Calculated properties

an O vacancy near the interface of amorphous SiO2 on β-Ga2O3(010), 3.1 Å into the amorphous SiO2 from interface 1, at a site bonded to 2 Si
functional: r2SCAN meta-GGA
remark: one site in one model; shallow levels aren't counted; a nearby site is lower; a lower state of another sort isn't counted
thermodynamically stable charge state with Fermi level at the valence band edge of β-Ga₂O₃: 2 e
equilibrium charge state for EF at EC of β-Ga₂O₃: 0.00 e